At the r2SCAN ΔSCF on r2SCAN+rVV10 geometries level, a V atom (in C9H22O4V; bonded to 4 O, and to O of the surface) of the adsorbed product of the step O-H* + VO(OiPr)3 → O-V(OH)(OiPr)3* on SiO2(101) (α-cristobalite, single SiOH: 4.9 nm⁻²) (areal coverage of 0.61 per square nanometer) (remark: not checked against measurements; the product may have lower forms; less sure for a transition metal in a compound) shows a core-level V 2p3/2 binding-energy shift (relative to V bonded to 4 O in gaseous VO(OiPr)3) of 0.90 eV, an initial-state part of the V 2p3/2 shift (relative to V bonded to 4 O in gaseous VO(OiPr)3) of 2.17 eV and a final-state (screening) part of the V 2p3/2 shift (relative to V bonded to 4 O in gaseous VO(OiPr)3) of -1.27 eV.